Formula & Space group & Case & Method & Remark & Result \\
\hline
YZrC$_2$ & P4/mmm, No. 123 & - & PBEsol & - & resistivity times mean free path, ρλ (mean over directions) 9.847 10⁻¹⁶ Ω m²; resistivity times mean free path, ρλ (in the basal plane) 9.782 10⁻¹⁶ Ω m²; resistivity times mean free path, ρλ (along c) 9.979 10⁻¹⁶ Ω m²; Poisson's ratio (Hill average) 0.235; longitudinal speed of sound in a polycrystal 7.439 km/s; transverse speed of sound in a polycrystal 4.379 km/s \\
CaHfN2 & I41/amd & - & PET-OMat-S (machine-learned potential) & without LO-TO splitting & highest zone-center phonon frequency 533 cm-1 \\
SnGe$_2$Br$_6$ & C2/m, No. 12 & - & rVV10 & - & bulk modulus 20 GPa \\
Zr$_2$CuAl$_2$ & P4/mbm, No. 127 & - & LDA & - & density of states within about 0.2 eV of the Fermi level 0.500 states/eV per atom \\
Hf$_4$W & I4/m, No. 87 & - & HSE12s & - & density of states within about 0.2 eV of the Fermi level 0.968 states/eV per atom \\
CuAsS & Pmn2$_1$, No. 31 & keeping the NiAsS lattice & PBEsol & - & electron-phonon coupling constant λ 0.611; electrons' mean free path at 300 K 5.129 nm \\
Cs$_2$AgRhCl$_6$ & P$\bar{3}$m1, No. 164 & -2% biaxial strain parallel to (10$\bar{1}$0) & PET-OMAD-S (machine-learned potential) & - & energy relative to the unstrained cell 1.631 meV/atom; mean in-plane stress, positive in tension -0.501 GPa \\
AlB$_7$N$_8$ & P3m1, No. 156 & +1% biaxial strain parallel to (0001) & r2SCAN & - & energy relative to the unstrained cell 3.354 meV/atom; mean in-plane stress, positive in tension 8.854 GPa \\